First-principles data

| Compound | Symmetry | Case | Functional | Remark | Result | experiment |
|---|---|---|---|---|---|---|
| MoS2 | - | nanosheet, in-plane strain: +1%, biaxial | PET-OMat-S (machine-learned potential) | - | strain energy 2.099 meV/atom; mean in-plane stress (σxx + σyy)/2 (negative in compression) 1.070 N/m | - |
| Ta3SbO10 | Pm | - | TPSS | doubtful: it includes the strain energy of another functional's geometry | heat of formation -2.33 eV/atom | - |
| LuAuAl | F-43m | - | GGA-PBEsol | - | V/N 22.2 Å³ per atom | - |
| AlSb | P-6m2 | constrained to the InSb lattice | DFT-LDA | - | theoretical VBM–CBM gap 0.00 eV | unstrained AlSb (phase not stated): band gap 1.6 eV (indirect, approximate absorption edge, optical absorption) |
| Hf2ZrWC4 | C2/m | - | GGA-PBE | - | density of electronic states g(E) within roughly 0.2 eV on either side of the Fermi level 0.299 states/eV per atom | - |
| Ga7P5As2 | R3m | +3% biaxial strain in (10-10), no Poisson relaxation | GGA-PBE | - | theoretical VBM–CBM gap 0.42 eV | - |
| TlAlH4 | I4/mcm | +3% isotropic strain within the (001) plane | GGA-PBE | doubtful: the gap is so narrow that the bands may be inverted | harmonic mean of the directional hole effective masses 0.397 mₑ | - |
| RhPt2 | P-3m1 | +2.25% biaxial strain in (0001), no Poisson relaxation | r2SCAN meta-GGA | - | theoretical VBM–CBM gap 0.00 eV | - |
| La2ScAlO6 | P4/mmm | under an applied pressure of 3 GPa | r2SCAN meta-GGA | - | average electron effective mass 0.58 mₑ | - |
| TiTaW | Imma | -2.4% uniaxial strain along [001] | GGA-PBEsol | - | density of electronic states g(E) within roughly 0.2 eV on either side of the Fermi level 0.920 states/eV per atom; strain energy 5.933 meV/atom; axial stress under uniaxial loading (tensile positive) -4.706 GPa | - |
| CsRbPtCl6 | F-43m | - | GLLB-SC | - | theoretical direct gap Eg,dir 3.534 eV | - |
| GeSiO4 | P21/c | - | GGA-PBE | - | lattice parameter along the a axis 5.171 Å; lattice parameter b 4.372 Å; c 5.170 Å; ρ_calc 5.137 g/cc; mean nearest-neighbour distance 1.797 Å; β angle of the conventional unit cell 114.3 degrees | - |
| WMoP2I2 | P-6m2 | - | rev-vdW-DF2 | - | heat of formation 0.17 eV/atom | - |
| WMoRuO9 | P4mm | +2% biaxial strain in the (110) plane | TPSS | - | V/N 14.1 Å³ per atom | - |
| RbCuAlN2 | P-4m2 | - | PET-OMat-S (machine-learned potential) | without LO-TO splitting | maximum zone-center phonon frequency (no LO-TO splitting) 578 1/cm | - |
| Al4C2Ge | R3m | - | DFT-LDA | - | ρ_calc 3.444 g/cc; mean nearest-neighbour distance 2.106 Å; lattice parameter along the a axis 3.188 Å; c 33.61 Å; average of the 4 shortest interatomic distances from the Ge site 2.890 Å | - |